First-principles data

At the HSE06 level, Tc on C's site in C (Fd-3m) (charge +1, spin 1, about Td symmetry, nucleus: C with 4 C at 1.54 Å, 3.57 Å from the atom with the most spin, mean of 6 alike) shows an isotropic ¹³C hyperfine coupling constant of 0.13 MHz, a dipolar ¹³C hyperfine coupling constant T (A∥ = a$_{iso}$ + 2T) of 0.45 MHz and a Voronoi spin population of the atom of 0.000 electrons.